Computed values

At the DFT (r2SCAN) level, an O atom (bonded to 4 In; 3.71 Å from the defect) at an O vacancy (charge +2; the missing O was bonded to 2 In and 1 Zn; nearest metals In at 2.2 Å, In at 2.4 Å, Zn at 2.6 Å, Zn at 3.7 Å and Zn at 3.7 Å) in amorphous InGaZnO4 of low density (5.53 g/cm³) (remark: not checked against measurements; a learned potential made the glass; without the cell's charged background, about 0.2 eV higher per unit of positive charge; with the core hole its sign may differ) shows an initial-state O 1s core-level binding energy shift relative to the O average in the defect-free film of 0.15 eV and an initial-state contribution to the O 1s binding energy shift, referenced to the same atom with no defect present of 0.24 eV.
At the DFT (r2SCAN) level, an O atom (bonded to 2 In, 1 Ga and 1 Zn; 3.00 Å from the defect) at an O vacancy holding two H (charge +2; as one H on metal and a hydroxyl; the missing O was bonded to 3 In and 1 Ga; nearest metals Ga at 1.8 Å, In at 2.3 Å, In at 2.5 Å, In at 2.5 Å and Ga at 3.6 Å) in non-crystalline In–Ga–Zn oxide with [In]:[Ga]:[Zn] = 2:1:2 (remark: not checked against measurements; a learned potential made the glass; without the cell's charged background, about 0.2 eV higher per unit of positive charge; with the core hole its sign may differ) shows an initial-state O 1s core-level binding energy shift relative to the O average in the defect-free film of 0.47 eV and an initial-state contribution to the O 1s binding energy shift, referenced to the same atom with no defect present of 0.09 eV.
At the DFT (r2SCAN) level, an O atom (of a hydroxyl; neighbours In at 2.17 Å (which has 5 O), In at 2.32 Å (6 O), In at 2.43 Å (5 O); H at 0.977 Å; 0.98 Å from the defect) at an O vacancy holding two H (charge +2; as one H on metal and a hydroxyl; the missing O was bonded to 3 In; nearest metals In at 2.1 Å, In at 2.5 Å, Zn at 2.8 Å, In at 2.9 Å and Zn at 3.4 Å) in non-crystalline In–Ga–Zn oxide with [In]:[Ga]:[Zn] = 4:2:3 (remark: not checked against measurements; a learned potential made the glass; without the cell's charged background, about 0.2 eV higher per unit of positive charge; with the core hole its sign may differ) shows an initial-state O 1s core-level binding energy shift relative to the O average in the defect-free film of 1.01 eV and an initial-state contribution to the O 1s binding energy shift, referenced to the same atom with no defect present of 1.48 eV.
According to DFT (r2SCAN), an O atom (bonded to 2 Ga and 2 Zn; 3.16 Å from the defect) at an O vacancy holding one H (charge +1; as H on metal; the missing O was bonded to 1 Ga and 3 Zn; nearest metals Ga at 1.8 Å, Zn at 1.9 Å, Zn at 2.4 Å, Zn at 3.0 Å and Zn at 3.2 Å) in Ga-Zn-O in the amorphous phase (Ga:Zn at. ratio 1:2) (remark: not checked against measurements; a learned potential made the glass; without the cell's charged background, about 0.2 eV higher per unit of positive charge; with the core hole its sign may differ) has an initial-state O 1s core-level binding energy shift relative to the O average in the defect-free film of 0.78 eV and an initial-state contribution to the O 1s binding energy shift, referenced to the same atom with no defect present of 0.13 eV.